Simulation summary

1. HgPH3 (space group P21/m), sheet, 2 layers thick: HSE06 valence band maximum below the vacuum level 5.27 eV
2. (001) BaHfSe3 surface (space group Cmcm), thickness t = 10.4 Å: HSE06 valence band maximum below the vacuum level 5.19 eV
3. ordered InSe0.75S0.25 (space group P2/m), sheet, number of layers: 1: rVV10 (remark: doubtful) valence band maximum below the vacuum level 6.22 eV
4. (001) CaV2O6 surface (space group C2/c), thickness t = 5.6 Å: r2SCAN valence band maximum below the vacuum level 8.61 eV
5. WMo3Se4Te4 (space group Cm), sheet, number of layers: 1: r2SCAN+D3(BJ)-ATM (remark: doubtful) valence band maximum below the vacuum level 5.66 eV
6. (100) ordered RbCl0.8I0.2 surface (space group C2/m), thickness t = 20.5 Å: HSE06 valence band maximum below the vacuum level 4.91 eV
7. (110) LaAuSn surface (space group F-43m), thickness t = 9.7 Å: r2SCAN valence band maximum below the vacuum level 3.40 eV
8. (11-20) BaRhTeO6 surface (space group P312), thickness t = 10.5 Å: WC valence band maximum below the vacuum level 5.62 eV